Simulation summary

| Crystal | Symmetry | Case | Method | Remark | Result |
|---|---|---|---|---|---|
| Na2CuSbS4 | Amm2 | +3% biaxial strain in the (001) plane | GGA-PBEsol | doubtful | mean density of states in a window of roughly ±0.2 eV centred on E<sub>F</sub> 0.707 states/eV per atom; E<sub>strained</sub> − E<sub>unstrained</sub> 4.215 meV per atom |
| Ca2Ti2O5 | P4/mmm | - | GGA-PBEsol | - | elastic tensor component C<sub>33</sub> 189.8 GPa; elastic tensor component C<sub>44</sub> 47.86 GPa; Poisson's ratio (Hill) 0.296; longitudinal sound velocity v<sub>l</sub> (polycrystalline) 7.901 km s⁻¹; isotropic aggregate V<sub>S</sub> 4.251 km s⁻¹; Debye characteristic temperature from elastic data 619.0 K |